Calculated properties

BaAu₂GeS₄ in C222₁, no. 20, temp. 300 K | r2SCAN meta-GGA | median mean free path of heat-carrying phonons 14 nm | v_median of heat-carrying phonons 1.3 km/s | median τ of heat-carrying phonons 12 ps
CaY₃Mn₄O₁₂ in Pm, no. 6, temp. 300 K | r²SCAN+U | median mean free path of heat-carrying phonons 25 nm | v_median of heat-carrying phonons 3.5 km/s | median τ of heat-carrying phonons 6.4 ps
ordered W₀.₂₅Mo₀.₇₅Se₂ in P6̄m2, no. 187, temp. 600 K | r²SCAN+rVV10 | median mean free path of heat-carrying phonons 62 nm | v_median of heat-carrying phonons 2.7 km/s | median τ of heat-carrying phonons 17 ps
CrW2Te2Se4 in Pc, at 600 K | r²SCAN+rVV10 | median mean free path of heat-carrying phonons 49 nm | v_median of heat-carrying phonons 2.4 km/s | median τ of heat-carrying phonons 19 ps
Li₂Mg₂Si₄O₁₁ in P1̄, no. 2, temp. 300 K | r2SCAN meta-GGA | median mean free path of heat-carrying phonons 23 nm | v_median of heat-carrying phonons 4.1 km/s | median τ of heat-carrying phonons 5.0 ps
Co₃B₇O₁₃I in R3c, no. 161, temp. 600 K | r²SCAN+U | median mean free path of heat-carrying phonons 23 nm | v_median of heat-carrying phonons 3.3 km/s | median τ of heat-carrying phonons 8.3 ps
WTe₂ in P6̄m2, no. 187, temp. 600 K | r²SCAN+rVV10 | median mean free path of heat-carrying phonons 71 nm | v_median of heat-carrying phonons 2.2 km/s | median τ of heat-carrying phonons 29 ps
ordered In₀.₇₅Ga₀.₂₅N in Cm, no. 8, temp. 300 K | r2SCAN meta-GGA | median mean free path of heat-carrying phonons 240 nm | v_median of heat-carrying phonons 2.7 km/s | median τ of heat-carrying phonons 84 ps
Ca₃Al₂As₄ in Pnnm, no. 58, temp. 300 K | r2SCAN meta-GGA | median mean free path of heat-carrying phonons 24 nm | v_median of heat-carrying phonons 2.5 km/s | median τ of heat-carrying phonons 9.8 ps
CaRuO₄ in P1̄, no. 2, temp. 300 K | r2SCAN meta-GGA | median mean free path of heat-carrying phonons 12 nm | v_median of heat-carrying phonons 2.7 km/s | median τ of heat-carrying phonons 3.9 ps
RbLaS₂ in R3̄m, no. 166, temp. 300 K | r²SCAN+rVV10 | median mean free path of heat-carrying phonons 24 nm | v_median of heat-carrying phonons 2.1 km/s | median τ of heat-carrying phonons 11 ps
Na₂Fe₂OSe₂ in I4/mmm, no. 139, temp. 300 K | r2SCAN meta-GGA | median mean free path of heat-carrying phonons 17 nm | v_median of heat-carrying phonons 2.5 km/s | median τ of heat-carrying phonons 6.0 ps
Sm₂OS₂ in P2₁/c, no. 14, temp. 300 K | r2SCAN meta-GGA | median mean free path of heat-carrying phonons 42 nm | v_median of heat-carrying phonons 2.3 km/s | median τ of heat-carrying phonons 16 ps
K2ReH9 in P-62m, at 300 K | r2SCAN meta-GGA | median mean free path of heat-carrying phonons 15 nm | v_median of heat-carrying phonons 1.7 km/s | median τ of heat-carrying phonons 8.3 ps
Ca4MgSe5 in R-3m, at 600 K | r²SCAN+rVV10 | median mean free path of heat-carrying phonons 7.7 nm | v_median of heat-carrying phonons 2.5 km/s | median τ of heat-carrying phonons 3.3 ps
SrTi₂O₅ in C2, no. 5, temp. 300 K | r2SCAN meta-GGA | median mean free path of heat-carrying phonons 1.8 nm | v_median of heat-carrying phonons 2.6 km/s | median τ of heat-carrying phonons 0.98 ps